{"compound": "ordered PtSe0.25S1.75", "space_group": "Pm", "method": "r2SCAN+D3(BJ)", "energy of mixing from PtS2 and PtSe2 in the R-3m structure [meV/atom]": 3.066}
{"compound": "ordered PtSe1.5S0.5", "space_group": "P2/m", "method": "PET-OMAD-S (machine-learned potential)", "remark": "doubtful: it includes the strain energy of another functional's geometry", "energy of mixing from PtS2 and PtSe2 in the R-3m structure [meV/atom]": 5.018}